Relaxed structures from a DFT study of the etch step *InF3 + *O + HF(g) + HF(g) → *InF3-F + *O-H + HF(g) (HF splitting its H-F bond over InF3 and O, with a second HF as the proton's relay) on fluorinated bixbyite In2O3(111), with 10.1 F per nm²

They can include metastable forms, forms that only their symmetry keeps from distorting, and reference structures, such as a clean host or a free molecule. Many lattices were held, and may come from another functional. Learned potentials proposed many of the starting structures, and made any amorphous part.

A slab (20 F, 2 H, 48 In and 63 O atoms), relaxed in r2SCAN+rVV10 with the first 40 atoms held:
133
Lattice="14.3236 0 0 -7.1618 12.4046 0 0 0 25" pbc="T T F"
O -0.072 6.263 6
O 1.769 9.211 6
O -1.705 9.331 6
O 3.417 6.011 6.369
O -3.668 6.436 6.37
O 0.243 12.359 6.369
O 10.505 0.03 6.508
O 8.788 2.981 6.468
O 1.933 3.287 6.508
O 5.347 3.3 6.468
O 7.343 6.12 6.468
O 9.039 9.083 6.508
In -0.003 8.268 6.784
In 6.966 1.944 6.857
In 9.152 5.06 6.857
In 5.36 5.396 6.857
In -1.804 5.543 6.966
In 3.259 8.071 6.965
In -1.463 11.191 6.966
In 10.611 2.016 7.104
In 3.6 2.203 7.105
In 1.517 5.307 7.093
In 7.267 8.181 7.105
In -3.327 8.433 7.094
In 1.802 11.065 7.093
In 0.326 2.225 7.333
In -5.4 11.005 7.333
In 5.066 11.575 7.333
O 1.904 0.682 7.372
O 12.775 1.308 7.37
O 6.798 10.41 7.373
O 5.116 0.781 7.595
O 11.085 4.04 7.595
O 5.277 7.579 7.595
O -0.346 4.232 7.854
O 3.665 9.989 7.854
O -3.326 10.585 7.854
O 1.596 7.308 8.069
O -1.633 7.364 8.07
O 0.03 10.133 8.069
O 7.237 2.21 8.924
O 8.79 5.165 8.93
O 5.446 5.044 8.95
O 10.543 1.819 9.216
O 3.448 2.365 9.229
O 7.459 8.177 9.238
O 1.936 4.898 9.364
O -3.917 8.314 9.386
O 1.97 11.613 9.353
O 0.307 1.998 9.506
O -5.595 11.14 9.515
O 5.307 11.677 9.474
In 5.35 1.26 9.745
In 12.572 1.353 9.784
In 10.508 4.033 9.761
In 5.613 7.086 9.804
In 2.046 0.846 9.877
In 6.866 10.189 9.867
In 7.166 4.087 9.973
In 0.02 4.185 9.987
In 3.551 10.327 9.982
In 8.724 1.156 10.103
In 1.795 6.98 10.121
In -2.044 7.388 10.127
In -3.586 10.301 10.059
In 3.792 4.28 10.157
In 8.939 6.972 10.16
In 0.237 10.476 10.152
O 5.157 9.027 10.529
O -1.94 3.412 10.56
O -0.242 6.311 10.569
O -1.615 9.489 10.591
O -3.262 12.336 10.572
O 6.848 0.113 10.685
O 1.82 9.038 10.728
O 10.788 5.904 10.765
O 3.829 6.447 10.786
O 5.495 3.061 10.931
O 8.909 3.246 10.971
O 7.098 5.922 11.009
O 12.721 0.952 11.887
O 1.749 0.942 11.998
O 7.117 10.457 11.959
O 0.182 4.042 12.143
O 3.695 10.788 12.068
O 9.089 0.839 12.167
O 8.92 7.632 12.194
O 3.346 4.131 12.26
F 1.728 6.456 12.335
O -1.966 7.409 12.411
O -3.702 10.24 12.447
O 0.155 10.539 12.489
In -1.587 2.954 12.699
F 5.854 7.418 12.729
In 0.036 0.003 12.794
In -0.329 6.147 12.787
In -1.696 9.422 12.81
In 5.315 9.519 12.763
In -3.752 12.342 12.814
In 7.198 0.176 12.899
In 10.571 6.42 12.939
In 1.985 9.541 12.928
In 4.969 2.994 12.99
In 3.802 6.354 12.974
In 10.884 0.193 13.118
In 9.123 2.905 13.095
F 7.034 3.463 13.113
In 7.461 6.036 13.093
O 5.245 0.922 13.15
F -2.154 4.947 13.406
O 9.213 4.961 13.48
O 3.596 8.379 13.467
In 1.702 3.681 13.561
F 0.278 8.158 13.567
In 8.801 9.211 13.61
O 11.03 2.235 13.658
F 5.469 5.162 13.715
F 0.083 2.076 13.952
F -5.615 11.496 13.964
F 5.489 11.767 14.037
F 3.15 2.306 14.209
F 2.293 11.302 14.213
F -3.691 8.131 14.256
F 6.798 9.463 14.297
F 7.968 1.492 14.382
F 0.324 5.081 14.487
F 2.892 5.238 14.534
F 8.038 7.298 14.632
F -1.528 10.473 14.643
H -2.458 11.129 14.959
F -3.371 11.72 15.083
H -4.436 10.666 15.626
F -4.961 9.871 15.744

A slab (20 F, 2 H, 48 In and 63 O atoms), relaxed in r2SCAN+rVV10 with the first 40 atoms held:
133
Lattice="14.3236 0 0 -7.1618 12.4046 0 0 0 25" pbc="T T F"
O -0.072 6.263 6
O 1.769 9.211 6
O -1.705 9.331 6
O 3.417 6.011 6.369
O -3.668 6.436 6.37
O 0.243 12.359 6.369
O 10.505 0.03 6.508
O 8.788 2.981 6.468
O 1.933 3.287 6.508
O 5.347 3.3 6.468
O 7.343 6.12 6.468
O 9.039 9.083 6.508
In -0.003 8.268 6.784
In 6.966 1.944 6.857
In 9.152 5.06 6.857
In 5.36 5.396 6.857
In -1.804 5.543 6.966
In 3.259 8.071 6.965
In -1.463 11.191 6.966
In 10.611 2.016 7.104
In 3.6 2.203 7.105
In 1.517 5.307 7.093
In 7.267 8.181 7.105
In -3.327 8.433 7.094
In 1.802 11.065 7.093
In 0.326 2.225 7.333
In -5.4 11.005 7.333
In 5.066 11.575 7.333
O 1.904 0.682 7.372
O 12.775 1.308 7.37
O 6.798 10.41 7.373
O 5.116 0.781 7.595
O 11.085 4.04 7.595
O 5.277 7.579 7.595
O -0.346 4.232 7.854
O 3.665 9.989 7.854
O -3.326 10.585 7.854
O 1.596 7.308 8.069
O -1.633 7.364 8.07
O 0.03 10.133 8.069
O 7.241 2.197 8.924
O 5.457 5.044 8.942
O 8.822 5.198 8.942
O 10.538 1.822 9.225
O 3.458 2.33 9.243
O 7.482 8.177 9.254
O 1.986 11.631 9.339
O 1.933 4.891 9.366
O 0.295 2.008 9.493
O -3.924 8.337 9.459
O -5.575 11.133 9.512
O 5.313 11.677 9.465
In 5.354 1.251 9.784
In 12.565 1.353 9.801
In 10.506 4.045 9.773
In 5.623 7.075 9.799
In 2.024 0.845 9.887
In 7.187 4.08 9.936
In 6.875 10.203 9.889
In -3.526 10.339 9.95
In 0.01 4.192 9.99
In 3.568 10.328 9.969
In 1.813 6.969 10.117
In 0.28 10.49 10.129
In 8.716 1.148 10.154
In 3.794 4.27 10.154
In -2.04 7.431 10.167
In 8.929 6.998 10.262
O 5.173 9.009 10.509
O -1.948 3.431 10.564
O -0.256 6.342 10.589
O 6.832 0.116 10.712
O 1.906 9.007 10.656
O -1.639 9.538 10.653
O -3.288 12.287 10.657
O 10.784 5.948 10.818
O 3.845 6.42 10.785
O 5.499 3.093 10.917
O 8.914 3.239 10.974
O 7.136 5.909 10.995
O 12.762 0.956 11.895
O 1.72 1.006 11.964
O 7.053 10.513 11.969
O 0.18 4.067 12.137
O 3.75 10.787 12.055
O 9.075 0.816 12.223
O 3.327 4.13 12.257
F 1.721 6.507 12.344
O 0.393 10.524 12.283
O 8.865 7.592 12.433
O -1.958 7.497 12.522
In -1.569 2.945 12.703
F 5.873 7.33 12.708
In 5.343 9.465 12.708
In -0.333 6.168 12.802
In 3.4 0.109 12.879
In -1.387 9.5 12.887
In 2.1 9.537 12.892
In -7.085 12.401 12.869
In 4.982 3.037 12.985
In 3.794 6.324 12.976
In 10.61 6.384 12.989
In 7.197 0.088 13.054
In 10.924 0.183 13.127
O 5.261 1.011 13.131
In 9.144 2.861 13.11
F 7.06 3.55 13.059
In 7.43 5.841 13.085
O -3.333 10.392 13.099
F -2.123 4.944 13.411
O 9.257 4.907 13.484
O 3.649 8.347 13.462
In 1.684 3.668 13.562
F 0.326 8.221 13.623
O 11.06 2.223 13.664
F 5.411 5.102 13.773
F 0.092 2.122 13.978
H -3.355 10.453 14.096
F -5.458 11.801 14.068
F 5.524 11.822 14.093
F 3.111 2.243 14.166
In 8.587 8.671 14.241
F 2.335 11.295 14.212
F -0.956 11.032 14.327
F 7.937 1.566 14.406
F 6.63 9.354 14.375
F 0.328 5.109 14.485
F 2.869 5.21 14.535
F -3.843 7.738 14.625
F 7.643 6.882 14.878
F -3.382 10.957 15.623
F -5.368 9.715 15.906
H -4.229 10.503 15.867

A slab (20 F, 2 H, 48 In and 63 O atoms), relaxed in r2SCAN+rVV10 with the first 40 atoms held:
133
Lattice="14.3236 0 0 -7.1618 12.4046 0 0 0 25" pbc="T T F"
O -0.072 6.263 6
O 1.769 9.211 6
O -1.705 9.331 6
O 3.417 6.011 6.369
O -3.668 6.436 6.37
O 0.243 12.359 6.369
O 10.505 0.03 6.508
O 8.788 2.981 6.468
O 1.933 3.287 6.508
O 5.347 3.3 6.468
O 7.343 6.12 6.468
O 9.039 9.083 6.508
In -0.003 8.268 6.784
In 6.966 1.944 6.857
In 9.152 5.06 6.857
In 5.36 5.396 6.857
In -1.804 5.543 6.966
In 3.259 8.071 6.965
In -1.463 11.191 6.966
In 10.611 2.016 7.104
In 3.6 2.203 7.105
In 1.517 5.307 7.093
In 7.267 8.181 7.105
In -3.327 8.433 7.094
In 1.802 11.065 7.093
In 0.326 2.225 7.333
In -5.4 11.005 7.333
In 5.066 11.575 7.333
O 1.904 0.682 7.372
O 12.775 1.308 7.37
O 6.798 10.41 7.373
O 5.116 0.781 7.595
O 11.085 4.04 7.595
O 5.277 7.579 7.595
O -0.346 4.232 7.854
O 3.665 9.989 7.854
O -3.326 10.585 7.854
O 1.596 7.308 8.069
O -1.633 7.364 8.07
O 0.03 10.133 8.069
O 7.246 2.208 8.922
O 5.462 5.054 8.947
O 8.798 5.175 8.928
O 10.541 1.818 9.217
O 3.452 2.367 9.227
O 1.944 4.887 9.343
O 7.466 8.176 9.255
O 1.968 11.609 9.349
O -3.935 8.319 9.422
O 0.303 1.994 9.508
O -5.595 11.148 9.511
O 5.31 11.674 9.479
In 5.363 1.272 9.753
In 12.567 1.353 9.787
In 10.506 4.04 9.764
In 5.62 7.083 9.81
In 2.045 0.852 9.881
In 6.873 10.2 9.854
In 7.183 4.09 9.954
In 0.025 4.179 9.98
In 3.541 10.323 9.978
In 8.724 1.147 10.113
In 3.797 4.284 10.142
In 1.797 6.97 10.11
In -2.041 7.39 10.12
In -3.572 10.325 10.052
In 8.936 6.971 10.214
In 0.224 10.466 10.16
O -0.227 6.287 10.535
O 5.175 9.038 10.533
O -1.946 3.413 10.563
O -1.641 9.502 10.619
O -3.261 12.366 10.568
O 6.852 0.109 10.685
O 1.833 9.025 10.706
O 10.756 5.912 10.789
O 3.827 6.447 10.772
O 5.51 3.093 10.917
O 8.917 3.245 10.974
O 7.134 5.921 11.011
O 12.719 0.944 11.893
O 1.734 0.921 12.011
O 7.178 10.456 11.971
O 0.181 4.021 12.134
O 3.692 10.771 12.066
O 9.09 0.834 12.175
O 3.327 4.127 12.236
F 1.719 6.476 12.329
O -1.919 7.369 12.306
O 8.869 7.598 12.373
O -3.776 10.311 12.388
O 0.168 10.497 12.442
In -1.598 2.957 12.698
F 5.805 7.326 12.675
In 5.273 9.464 12.729
In 0.025 0.029 12.843
In 3.446 0.018 12.813
In -0.318 6.125 12.772
In 7.206 0.122 12.924
In -1.744 9.381 12.877
In 1.962 9.512 12.917
In 4.993 3.033 12.975
In 3.778 6.326 12.972
In -3.701 6.465 12.975
In 10.879 0.179 13.113
O 5.294 0.987 13.084
In 9.143 2.92 13.095
F 7.079 3.587 13.077
In 7.433 5.944 13.11
In 8.74 9.468 13.331
F -2.141 4.947 13.424
O 9.272 4.993 13.501
O 3.563 8.351 13.459
In 1.699 3.659 13.551
F 0.233 8.142 13.602
O 11.035 2.222 13.667
F 5.391 5.097 13.739
F 0.066 2.065 13.963
F 5.482 11.718 14.025
F -5.72 11.484 14.109
F 3.148 2.273 14.155
F -3.27 8.29 14.153
F 6.721 9.262 14.191
F 2.253 11.305 14.19
F 7.931 1.547 14.345
F -1.476 10.767 14.448
F 0.316 5.055 14.476
F 2.86 5.211 14.531
H -2.522 11.419 14.892
F 7.405 6.708 15.039
F -3.386 11.95 14.966
H 8.111 7.695 15.243
F 8.809 8.511 15.281

A slab (20 F, 2 H, 48 In and 63 O atoms), relaxed in r2SCAN+rVV10 with the first 40 atoms held:
133
Lattice="14.3236 0 0 -7.1618 12.4046 0 0 0 25" pbc="T T F"
O -0.072 6.263 6
O 1.769 9.211 6
O -1.705 9.331 6
O 3.417 6.011 6.369
O -3.668 6.436 6.37
O 0.243 12.359 6.369
O 10.505 0.03 6.508
O 8.788 2.981 6.468
O 1.933 3.287 6.508
O 5.347 3.3 6.468
O 7.343 6.12 6.468
O 9.039 9.083 6.508
In -0.003 8.268 6.784
In 6.966 1.944 6.857
In 9.152 5.06 6.857
In 5.36 5.396 6.857
In -1.804 5.543 6.966
In 3.259 8.071 6.965
In -1.463 11.191 6.966
In 10.611 2.016 7.104
In 3.6 2.203 7.105
In 1.517 5.307 7.093
In 7.267 8.181 7.105
In -3.327 8.433 7.094
In 1.802 11.065 7.093
In 0.326 2.225 7.333
In -5.4 11.005 7.333
In 5.066 11.575 7.333
O 1.904 0.682 7.372
O 12.775 1.308 7.37
O 6.798 10.41 7.373
O 5.116 0.781 7.595
O 11.085 4.04 7.595
O 5.277 7.579 7.595
O -0.346 4.232 7.854
O 3.665 9.989 7.854
O -3.326 10.585 7.854
O 1.596 7.308 8.069
O -1.633 7.364 8.07
O 0.03 10.133 8.069
O 7.244 2.218 8.923
O 5.452 5.07 8.947
O 8.788 5.166 8.927
O 10.558 1.809 9.232
O 3.46 2.377 9.225
O 1.937 4.891 9.347
O 7.457 8.203 9.267
O 1.958 11.617 9.341
O -3.95 8.262 9.358
O 0.31 1.975 9.534
O -5.608 11.164 9.508
O 5.305 11.683 9.494
In 5.376 1.29 9.753
In 10.51 4.019 9.766
In 5.613 7.114 9.81
In 2.086 0.853 9.879
In 12.582 1.327 9.866
In 6.878 10.23 9.904
In 7.167 4.101 9.96
In 0.028 4.164 9.993
In -3.589 10.269 9.987
In 3.526 10.326 9.977
In 8.719 1.154 10.106
In 3.793 4.305 10.142
In 1.771 6.981 10.107
In -2.057 7.36 10.105
In 8.917 6.957 10.2
In 0.201 10.476 10.155
O -0.245 6.274 10.527
O -3.204 12.314 10.494
O 12.381 3.362 10.613
O 5.188 9.078 10.574
O -1.635 9.46 10.566
O 6.855 0.113 10.694
O 1.802 9.043 10.708
O 10.746 5.889 10.784
O 3.814 6.497 10.751
O 5.49 3.113 10.92
O 8.907 3.262 10.972
O 7.1 5.933 11.011
O 1.949 0.971 12.026
O 7.185 10.563 12.049
O 3.634 10.808 12.045
O 12.818 0.874 12.056
O -3.869 10.163 12.145
O 9.058 0.876 12.169
O 0.191 4.051 12.15
O 3.321 4.212 12.238
F 1.697 6.537 12.318
O -1.951 7.346 12.304
O 8.834 7.564 12.36
O 0.072 10.493 12.474
F 5.807 7.398 12.697
In -3.52 12.239 12.696
In -1.559 2.942 12.752
In -0.334 6.133 12.768
In -1.807 9.368 12.805
In 5.233 9.522 12.771
In 0.29 0.122 12.896
In 7.192 0.136 12.945
In 3.777 6.392 12.946
In 1.897 9.524 12.91
In 4.958 3.082 12.992
In 10.598 6.441 12.96
In 10.808 0.188 13.116
O 5.294 1.057 13.072
In 9.124 2.941 13.095
F 7.055 3.622 13.07
In 7.408 5.954 13.112
In 8.767 9.441 13.308
F -2.155 4.931 13.431
O 9.248 4.998 13.53
O 3.526 8.403 13.454
In 1.735 3.768 13.598
F 0.183 8.15 13.613
O 11.028 2.217 13.659
F 5.379 5.156 13.738
F 0.213 2.19 13.978
F -2.131 11.048 14.001
F -5.21 11.49 14.031
F -3.357 8.33 14.094
F 2.007 11.374 14.12
F 6.737 9.375 14.21
F 3.248 2.517 14.316
F 7.926 1.589 14.352
F 4.778 11.263 14.397
F 0.298 5.117 14.497
F 2.84 5.373 14.537
H 5.87 11.727 14.85
F 6.765 12.232 14.934
F 7.372 6.743 15.036
H 8.081 7.718 15.244
F 8.782 8.533 15.284

A slab (20 F, 2 H, 48 In and 63 O atoms), relaxed in r2SCAN+rVV10 with the first 40 atoms held:
133
Lattice="14.3236 0 0 -7.1618 12.4046 0 0 0 25" pbc="T T F"
O -0.072 6.263 6
O 1.769 9.211 6
O -1.705 9.331 6
O 3.417 6.011 6.369
O -3.668 6.436 6.37
O 0.243 12.359 6.369
O 10.505 0.03 6.508
O 8.788 2.981 6.468
O 1.933 3.287 6.508
O 5.347 3.3 6.468
O 7.343 6.12 6.468
O 9.039 9.083 6.508
In -0.003 8.268 6.784
In 6.966 1.944 6.857
In 9.152 5.06 6.857
In 5.36 5.396 6.857
In -1.804 5.543 6.966
In 3.259 8.071 6.965
In -1.463 11.191 6.966
In 10.611 2.016 7.104
In 3.6 2.203 7.105
In 1.517 5.307 7.093
In 7.267 8.181 7.105
In -3.327 8.433 7.094
In 1.802 11.065 7.093
In 0.326 2.225 7.333
In -5.4 11.005 7.333
In 5.066 11.575 7.333
O 1.904 0.682 7.372
O 12.775 1.308 7.37
O 6.798 10.41 7.373
O 5.116 0.781 7.595
O 11.085 4.04 7.595
O 5.277 7.579 7.595
O -0.346 4.232 7.854
O 3.665 9.989 7.854
O -3.326 10.585 7.854
O 1.596 7.308 8.069
O -1.633 7.364 8.07
O 0.03 10.133 8.069
O 7.246 2.201 8.929
O 5.45 5.061 8.946
O 8.789 5.161 8.93
O 10.549 1.813 9.225
O 3.449 2.37 9.229
O 1.938 4.9 9.346
O 7.464 8.184 9.26
O -3.937 8.274 9.377
O 1.961 11.613 9.352
O 0.318 1.995 9.514
O -5.61 11.157 9.502
O 5.311 11.675 9.482
In 5.363 1.285 9.752
In 12.584 1.348 9.804
In 10.506 4.026 9.766
In 5.614 7.097 9.807
In 2.059 0.849 9.895
In 6.876 10.209 9.878
In 7.169 4.088 9.957
In 0.032 4.176 9.988
In -3.591 10.282 10.001
In 3.538 10.33 9.979
In 8.729 1.147 10.126
In 3.788 4.296 10.142
In 1.78 6.988 10.114
In -2.046 7.373 10.116
In 8.923 6.956 10.204
In 0.217 10.472 10.164
O -0.235 6.284 10.542
O 5.181 9.056 10.547
O -3.227 12.328 10.517
O -1.938 3.408 10.57
O -1.621 9.483 10.601
O 6.845 0.105 10.697
O 1.807 9.051 10.732
O 10.749 5.898 10.786
O 3.818 6.481 10.764
O 5.491 3.107 10.919
O 8.909 3.243 10.98
O 7.104 5.918 11.007
O 12.795 0.937 11.909
O 1.829 0.887 12.033
O 7.198 10.451 12.024
O 3.684 10.797 12.053
O 9.069 0.83 12.196
O 0.193 4.034 12.156
O 3.298 4.18 12.234
O -3.882 10.178 12.167
F 1.706 6.531 12.327
O -1.944 7.358 12.318
O 8.838 7.541 12.367
O 0.117 10.525 12.558
In -1.571 2.945 12.705
F 5.832 7.387 12.701
In 5.276 9.512 12.746
In -3.606 12.252 12.722
In -0.324 6.136 12.782
In -1.792 9.383 12.832
In 0.121 0.033 12.896
In 7.139 0.176 12.912
In 1.947 9.552 12.943
In 4.939 3.08 12.987
In 3.776 6.384 12.956
In 10.606 6.43 12.959
In 10.892 0.188 13.114
O 5.236 1.058 13.064
In 9.129 2.911 13.104
F 7.053 3.593 13.076
In 7.416 5.923 13.105
In 8.784 9.412 13.315
F -2.144 4.937 13.422
O 9.256 4.975 13.522
O 3.566 8.401 13.462
O 11.04 2.223 13.645
In 1.707 3.718 13.599
F 0.199 8.151 13.613
F 5.375 5.139 13.722
F 0.113 2.055 13.973
F -2.173 11.065 14.003
F 5.514 11.705 13.99
F -3.368 8.342 14.091
F -5.399 11.473 14.052
F 2.334 11.301 14.231
F 3.188 2.445 14.294
F 6.711 9.348 14.281
F 7.899 1.559 14.353
F 0.296 5.08 14.502
F 2.84 5.327 14.526
F 7.361 6.696 15.038
H 8.072 7.657 15.241
F 8.772 8.482 15.277
H 6.863 10.368 15.659
F 7.112 11.075 16.221

A slab (20 F, 2 H, 48 In and 63 O atoms), relaxed in r2SCAN+rVV10 with the first 40 atoms held:
133
Lattice="14.3236 0 0 -7.1618 12.4046 0 0 0 25" pbc="T T F"
O -0.072 6.263 6
O 1.769 9.211 6
O -1.705 9.331 6
O 3.417 6.011 6.369
O -3.668 6.436 6.37
O 0.243 12.359 6.369
O 10.505 0.03 6.508
O 8.788 2.981 6.468
O 1.933 3.287 6.508
O 5.347 3.3 6.468
O 7.343 6.12 6.468
O 9.039 9.083 6.508
In -0.003 8.268 6.784
In 6.966 1.944 6.857
In 9.152 5.06 6.857
In 5.36 5.396 6.857
In -1.804 5.543 6.966
In 3.259 8.071 6.965
In -1.463 11.191 6.966
In 10.611 2.016 7.104
In 3.6 2.203 7.105
In 1.517 5.307 7.093
In 7.267 8.181 7.105
In -3.327 8.433 7.094
In 1.802 11.065 7.093
In 0.326 2.225 7.333
In -5.4 11.005 7.333
In 5.066 11.575 7.333
O 1.904 0.682 7.372
O 12.775 1.308 7.37
O 6.798 10.41 7.373
O 5.116 0.781 7.595
O 11.085 4.04 7.595
O 5.277 7.579 7.595
O -0.346 4.232 7.854
O 3.665 9.989 7.854
O -3.326 10.585 7.854
O 1.596 7.308 8.069
O -1.633 7.364 8.07
O 0.03 10.133 8.069
O 7.242 2.198 8.929
O 5.444 5.045 8.949
O 8.788 5.152 8.93
O 10.549 1.812 9.223
O 3.448 2.372 9.227
O 7.458 8.181 9.243
O 1.931 4.903 9.364
O -3.922 8.286 9.355
O 1.966 11.61 9.361
O 0.311 2.002 9.506
O -5.606 11.148 9.507
O 5.312 11.673 9.481
In 5.359 1.27 9.74
In 12.583 1.346 9.8
In 10.511 4.024 9.765
In 5.614 7.093 9.804
In 2.048 0.85 9.868
In 6.877 10.197 9.893
In 7.162 4.08 9.971
In 0.021 4.185 9.992
In -3.605 10.274 10.028
In 3.553 10.331 9.987
In 8.73 1.149 10.121
In 1.783 6.989 10.121
In -2.049 7.379 10.123
In 3.788 4.29 10.152
In 8.936 6.959 10.154
In 0.228 10.475 10.157
O 5.172 9.044 10.547
O -3.244 12.324 10.514
O -1.936 3.403 10.568
O -0.249 6.309 10.572
O -1.614 9.481 10.584
O 6.843 0.107 10.704
O 1.809 9.053 10.744
O 10.788 5.897 10.765
O 3.822 6.471 10.77
O 5.489 3.067 10.933
O 8.908 3.237 10.975
O 7.089 5.913 11.003
O 12.778 0.939 11.904
O 1.791 0.924 11.995
O 7.177 10.447 12.014
O 3.702 10.796 12.072
O 9.078 0.826 12.191
O 0.187 4.048 12.156
O 8.909 7.606 12.187
O 3.334 4.165 12.253
F 1.719 6.474 12.326
O -3.805 10.186 12.277
O -1.975 7.41 12.412
O 0.11 10.532 12.561
In -1.569 2.945 12.705
F 5.846 7.417 12.71
In -3.686 12.265 12.7
In -0.335 6.156 12.793
In -1.774 9.432 12.793
In 5.305 9.523 12.774
In 0.107 0.006 12.859
In 7.16 0.179 12.913
In 10.561 6.428 12.942
In 1.963 9.548 12.945
In 4.948 3.025 12.996
In 3.798 6.376 12.96
In 10.902 0.193 13.123
O 5.203 0.956 13.136
In 9.12 2.897 13.1
F 7.029 3.488 13.108
In 7.449 6.008 13.084
F -2.157 4.947 13.395
O 9.221 4.953 13.48
O 3.584 8.393 13.467
O 11.038 2.231 13.649
In 1.708 3.722 13.584
F 0.269 8.147 13.593
In 8.741 9.228 13.552
F 5.45 5.17 13.72
F 0.121 2.068 13.964
F -5.41 11.523 14.013
F 5.526 11.794 14.053
F -3.675 8.232 14.204
F 2.322 11.294 14.232
F 3.183 2.425 14.283
F 6.745 9.459 14.313
F -2.073 10.843 14.324
F 7.926 1.504 14.384
F 0.306 5.094 14.502
F 2.873 5.304 14.532
F 8.011 7.276 14.601
H -2.646 10.536 15.607
F -5.331 9.581 15.761
H -4.441 9.844 16.066
F -3.126 10.325 16.431

A slab (19 F, 1 H, 48 In and 63 O atoms), relaxed in r2SCAN+rVV10 with the first 40 atoms held:
131
Lattice="14.3236 0 0 -7.1618 12.4046 0 0 0 25" pbc="T T F"
O -0.072 6.263 6
O 1.769 9.211 6
O -1.705 9.331 6
O 3.417 6.011 6.369
O -3.668 6.436 6.37
O 0.243 12.359 6.369
O 10.505 0.03 6.508
O 8.788 2.981 6.468
O 1.933 3.287 6.508
O 5.347 3.3 6.468
O 7.343 6.12 6.468
O 9.039 9.083 6.508
In -0.003 8.268 6.784
In 6.966 1.944 6.857
In 9.152 5.06 6.857
In 5.36 5.396 6.857
In -1.804 5.543 6.966
In 3.259 8.071 6.965
In -1.463 11.191 6.966
In 10.611 2.016 7.104
In 3.6 2.203 7.105
In 1.517 5.307 7.093
In 7.267 8.181 7.105
In -3.327 8.433 7.094
In 1.802 11.065 7.093
In 0.326 2.225 7.333
In -5.4 11.005 7.333
In 5.066 11.575 7.333
O 1.904 0.682 7.372
O 12.775 1.308 7.37
O 6.798 10.41 7.373
O 5.116 0.781 7.595
O 11.085 4.04 7.595
O 5.277 7.579 7.595
O -0.346 4.232 7.854
O 3.665 9.989 7.854
O -3.326 10.585 7.854
O 1.596 7.308 8.069
O -1.633 7.364 8.07
O 0.03 10.133 8.069
O 7.23 2.219 8.931
O 8.792 5.17 8.935
O 5.464 5.065 8.965
O 10.542 1.827 9.227
O 3.438 2.37 9.239
O 7.454 8.177 9.256
O 1.972 11.629 9.344
O 1.918 4.911 9.365
O -3.923 8.272 9.36
O 0.321 1.993 9.526
O -5.601 11.139 9.507
O 5.285 11.683 9.466
In 5.347 1.288 9.756
In 12.579 1.347 9.816
In 10.502 4.033 9.77
In 5.602 7.091 9.796
In 2.049 0.829 9.939
In 6.857 10.214 9.881
In 7.167 4.1 9.969
In 0.017 4.178 9.998
In -3.542 10.285 9.982
In 3.547 10.338 9.979
In 8.725 1.158 10.122
In 1.766 6.994 10.121
In -2.062 7.373 10.127
In 0.264 10.488 10.139
In 3.771 4.291 10.159
In 8.928 6.983 10.183
O 5.135 9.011 10.505
O -1.525 9.437 10.526
O -3.232 12.324 10.531
O -1.949 3.42 10.568
O -0.279 6.302 10.58
O 6.844 0.12 10.686
O 1.827 9.051 10.729
O 10.723 5.921 10.825
O 3.814 6.446 10.778
O 5.481 3.114 10.947
O 8.892 3.245 10.979
O 7.181 5.956 11.056
O 12.785 0.949 11.913
O 6.948 10.513 11.951
O 1.831 0.8 12.087
H -4.694 8.775 12.145
O -3.686 10.028 12.114
O 3.686 10.8 12.064
O 9.074 0.825 12.196
O 0.169 4.054 12.163
O 3.266 4.155 12.257
F 1.671 6.497 12.318
O 9.034 7.964 12.309
O -2.024 7.419 12.457
O 0.176 10.576 12.522
In -1.567 2.93 12.717
F 5.804 7.306 12.74
In -1.654 9.44 12.728
In 5.277 9.459 12.709
In -0.377 6.154 12.796
In -3.66 12.058 12.761
In 7.121 0.207 12.897
In 1.989 9.586 12.938
In -7.059 12.337 12.893
In 4.85 2.979 12.998
In 3.728 6.352 12.964
In 10.541 6.402 12.992
In 10.922 0.189 13.133
O 5.166 0.958 13.083
In 9.119 2.877 13.09
F 6.982 3.517 13.108
In 7.269 5.766 13.148
F -2.198 4.926 13.39
O 9.161 4.958 13.446
O 3.566 8.375 13.444
F 0.229 8.194 13.545
In 1.658 3.721 13.629
O 11.027 2.238 13.653
F 5.317 5.081 13.82
F 0.129 2.087 13.977
F -5.434 11.209 13.959
F -2.163 10.942 14.077
F 5.542 11.883 14.127
F 2.37 11.3 14.257
F 7.893 1.546 14.361
F 3.164 2.483 14.357
In 8.626 8.964 14.447
F 6.577 9.373 14.369
F 0.234 5.105 14.512
F 2.777 5.34 14.543
F -3.827 7.88 14.513
F 7.765 7.012 14.708
F -5.37 9.573 16.263
